{"formula": "N₂TiV", "sg": "#13", "xc": "DFT (r2SCAN)", "maximum magnetic moment on an individual atom [μB]": 1.22, "volume magnetization μ0M [T]": 0.00, "spin polarization ratio at the Fermi energy (absolute value) [%]": 0.00, "energy gain of the FM state over the most stable alternative spin configuration [meV per magnetic atom]": -183}